Simulation summary

formula	symmetry	functional	size of the longitudinal piezoelectric coefficient d along c [pC/N]
MgAl2SiN4	P2_1	r²SCAN, for one domain at 0 K	5.6
BaZn3S4	I-42m	r²SCAN, for one domain at 0 K	0.0
RbNbO3	P4mm	r²SCAN, for one domain at 0 K	33.6
NaBa4Sc2B8O18ICl2	P4_2nm	r²SCAN, for one domain at 0 K	10.7